| Formula | System | Method | Remark | Lowest-formation-energy charge state, EF at VBM of β-Ga2O3 [e] | Thermodynamically stable charge state with Fermi level at the conduction band edge of β-Ga2O3 [e] |
|---|---|---|---|---|---|
| N on O's site near the interface of amorphous Al2O3 on β-Ga2O3(-201) | 5.9 Å into the β-Ga2O3 from interface 1 | HISS | one site in one model; shallow levels aren't counted | 1 | -1 |